Calculated properties

Calculations on the As 3d5/2 core level of CrAsO4 in Pnma with HSE06 yield a binding energy with respect to the top of the valence band of 42.15 eV.
Calculations on the Bi 4f level in Bi2(SeO3)2(SeO4) in C2/c (reference: bismuth, in space group 166) with r2SCAN yield a binding energy with respect to the top of the valence band of 157.45 eV, a XPS chemical shift of 0.45 eV, an initial-state contribution to the core-level shift of -1.07 eV and a final-state contribution to the core-level shift of 1.51 eV.
With r2SCAN, we obtain for the Cu 2p level in CuIn2AsTe2 in I-4m2 (reference: copper, in space group 225) a binding energy with respect to the top of the valence band of 932.55 eV, a XPS chemical shift of -0.15 eV, an initial-state contribution to the core-level shift of -1.06 eV and a final-state contribution to the core-level shift of 0.91 eV.
Calculations on the O 1s core level of SrV4O9 in P4/n with HSE06 yield a binding energy with respect to the top of the valence band of 528.07 eV.
With r2SCAN, we obtain for the Mn 2p level in gamma-MnSe (reference: ferromagnetic MnP, in space group 62) a binding energy with respect to the top of the valence band of 639.35 eV, a XPS chemical shift of 0.65 eV, an initial-state contribution to the core-level shift of -1.39 eV and a final-state contribution to the core-level shift of 2.03 eV.
Calculations on the O 1s core level of Ba2VO(PO4)2 in C2/c (reference: IrO2, in space group 136) with r2SCAN yield a binding energy with respect to the top of the valence band of 530.65 eV, a XPS chemical shift of 0.65 eV, an initial-state contribution to the core-level shift of -1.74 eV and a final-state contribution to the core-level shift of 2.39 eV.
With HSE06, we obtain for the Bi 4f7/2 core level of HfRhBi in F-43m a binding energy with respect to the top of the valence band of 155.58 eV.
Calculations on the O 1s level in kagome-staircase Ni3V2O8 with HSE06 yield a binding energy with respect to the top of the valence band of 527.10 eV.
Calculations on the In 3d core level of γ-InSe in R3m (reference: indium, in space group 139) with r2SCAN yield a binding energy with respect to the top of the valence band of 444.43 eV, a XPS chemical shift of 0.53 eV, an initial-state contribution to the core-level shift of -0.23 eV and a final-state contribution to the core-level shift of 0.76 eV.
With HSE06, we obtain for the S 2p3/2 level in Ag4HgGe2S7 in Cc a binding energy with respect to the top of the valence band of 160.75 eV.
With HSE06, we obtain for the Mg 2p3/2 core level of BaCa2MgSi2O8 in P-3 a binding energy with respect to the top of the valence band of 47.01 eV.
Calculations on the Ni 2p3/2 level in NiAl2O4 in Imma with r2SCAN+U yield a binding energy with respect to the top of the valence band of 856.20 eV.